Compound	Symmetry	Theory	Splitting of the top two valence bands [eV]
C3H3N7O3	P-1	r2SCAN+rVV10	0.24
Tl3OAt	P6_3/mmc	r2SCAN+rVV10	0.60
SrGe2O3S2	P2_1/c	DFT (r2SCAN)	0.00
spinel ZnCo2S4	-	DFT (r2SCAN)	0.00
La2ZrTe5	Pnma	r2SCAN+rVV10	0.17
LiAuF2	R-3m	DFT (r2SCAN)	1.20
SrRhCuH6	P312	DFT (r2SCAN)	0.00
Rb3Y2InS6	C2/m	r2SCAN+rVV10	0.00
Li2CaSiO4	I-42m	DFT (r2SCAN)	0.24
SrHI	P4/nmm	r2SCAN+rVV10	0.70
FrSb(AsO4)2	P-3	DFT (r2SCAN)	0.00
CsRbAu2	Amm2	DFT (r2SCAN)	2.39
Fr2HgSe	Fm-3m	r2SCAN+rVV10	0.00
Tb5As2O10Cl	C2/m	DFT (r2SCAN)	0.38
SrCa2Te3	Immm	r2SCAN+rVV10	0.00
orthorhombic perovskite CaTiO3	-	DFT (r2SCAN)	0.00
RbAgB2Cl8	R-3	r2SCAN+rVV10	0.07
C14H14BrNO	P-1	r2SCAN+rVV10	0.10
Tl2ThI4Br2	C2/m	r2SCAN+rVV10	0.07
AgSbSiO5	Pnna	DFT (r2SCAN)	0.00
SrTi4N6	Cmcm	DFT (r2SCAN)	0.00
MgHgTe2	I-42d	r2SCAN+rVV10	0.00
TbAg(C2O4)(SO4)·H2O	C2/m	r2SCAN+rVV10	0.03
gasparite-(La) (LaAsO4)	-	DFT (r2SCAN)	0.07